DFT (LDA) run on ScInN2(110) slab in P4/mmm, film thickness 4.6 Å (remark: doubtful: it includes the strain energy of another functional's geometry) finished: surface energy per unit area = 1.19 J/m2
DFT-HSE06 run on SnTe5, sheet (remark: doubtful: this k-mesh is coarse for a metal) finished: vacuum work function = 4.88 eV
PBE+D3(BJ) run on In3Se2S in Cm, sheet, 2 layers finished: cleaving energy = 0.31 J/m2
r2SCAN+rVV10 run on TaNb5C6 in P-6, neutral Nb vacancy (site 2 of 4), 36-atom cell finished: electronic density of states near the Fermi level (within about 0.4 eV) = 0.309 states/eV per atom
PBEsol+D3(BJ) run on MgCu2O4 in C2/c, neutral Cu-on-Mg antisite defect, 28 atoms per supercell finished: net spin magnetic moment per cell = 0.999 μ_B, highest spin magnetic moment among all atomic sites = 0.470 μ_B
DFT-PBE run on Si8GeC5Sn2 in P3m1 finished: electronic density of states near the Fermi level (within about 0.4 eV) = 0.250 states/eV per atom
DFT (LDA) run on BiSbTe3 in P21/m, sheet, 1L finished: ionization potential (IP) = 5.36 eV
MACE-MPA-0+D3(BJ) (machine-learned potential) run on InGa2Al3As2P4 in P1 finished: atomic volume = 21.9 A^3/atom
DFT-PBEsol run on YSc3InN5(110) slab in I4mm, film thickness 9.2 Å finished: calculated lowest direct band-gap energy E_dir = 0.686 eV
HSE06@PBE run on SnGeSi6O16 in C2/m finished: calculated energy gap = 5.65 eV
DFT (LDA) run on Hf3TaS3Se5 in Pm, sheet, 2 monolayers finished: vacuum work function = 5.37 eV
RPBE+U run on Zn3Tl3AlGa2O12 in Cm (remark: doubtful) finished: direction-averaged hole mass m_h (harmonic mean) = 2.915 m_0
DFT-PBEsol run on Hf2CN in R-3m, neutral missing Hf atom, 28 atoms per supercell finished: average nearest-neighbor outward relaxation at the defect site = 0.112 Å, largest host-atom relaxation distance = 0.131 Å
MACE-MPA-0 (machine-learned potential) run on VNbSe4 in Cmmm finished: softest optical mode frequency at q = 0 (negative if unstable) = 22.24 cm^-1
DFT-PBE run on γ-CuI(110) slab in F-43m, film thickness 14.8 Å finished: calculated lowest direct band-gap energy E_dir = 1.273 eV; vs experiment: bulk CuI (F-43m): band gap 3.0 eV (approximate)
HSE03 run on Ba3CaZr4O12 in P-42m (remark: doubtful: it includes the strain energy of another functional's geometry) finished: alloy formation enthalpy from the I4/mcm parent compounds BaZrO3 and CaZrO3 = 19.59 meV per atom
PBEsol+D3 run on wurtzite AlP(10-10) slab, film thickness 6.7 Å finished: CBM depth below vacuum = 4.07 eV
PET-OMat-S (machine-learned potential) run on Sn5Si2Ge3 in R3m finished: bulk modulus B_0 = 44 GPa
PET-OMat-S (machine-learned potential) run on In4AlP3As2 in Cm, neutral P vacancy (next to 1 Al and 3 In), 30-atom cell, from the pure elements finished: formation energy = 2.47 eV
vdW-DF-cx run on ScInGa2Al4O12 in Pm (remark: doubtful: it includes the strain energy of another functional's geometry) finished: ΔE_f = -2.67 eV per atom
PET-OMAD-S (machine-learned potential) run on face-centered cubic Pd(111) slab, film thickness 9.1 Å finished: surface energy per unit area = 1.55 J/m2; vs experiment: Pd (fcc, Fm-3m): mean surface energy 2.1 J/m²
DFT-PBE run on Th2S3-type Ti2O3 in Pnma, (001) surface, 4.1 Å film finished: average distance from each atom to its closest neighbor = 1.901 Å, distance between the top and bottom atomic planes of the slab = 3.123 Å, min. internuclear distance = 1.800 Å
MACE-MPA-0 (machine-learned potential) run on orthorhombic PdS2, sheet, 1L (remark: doubtful: it includes the strain energy of another functional's geometry) finished: ΔE_f = -0.24 eV per atom
DFT-PBE run on wurtzite CdTe in P63mc, (10-10) surface, 8.1 Å film finished: ionization potential (IP) = 5.34 eV; vs experiment: CdTe (phase not stated): ionisation energy 5.78 eV (p-type, quoted as hole affinity)